α-cristobalite SiO2(101) with 4.9 single silanols per nm², gain peak (mostly the Si-H stretch of SiH3 bonded to O) in the infrared difference spectrum (after less before, reacting groups only, field normal to the surface, 20 cm-1 line width) of the step Hf-O-H* + SiH3(NiPr2) → Hf-O-SiH3* + HNiPr2 (earlier: HfCl4 binds at O-H and loses Cl as HCl, then H2O replaces the grafted group's Cl with OH, releasing HCl (three times)), 1.6 nm² cell
functional: r2SCAN+rVV10
remark: such values missed their lab check in r2SCAN+rVV10; the product may have lower forms
harmonic wavenumber: 2218 cm-1

H-terminated Si(100)-(2×1) (one H per dimer atom), band of the Si-H stretch of SiH bonded to three Si (4 modes per cell) at the reacting site after the step Si-H* + MoCl5 → Si-MoCl4* + HCl, 1.2 nm² cell
functional: DFT (PBEsol)
remark: the product may have lower forms
harmonic wavenumber (intensity-weighted mean): 2108 cm-1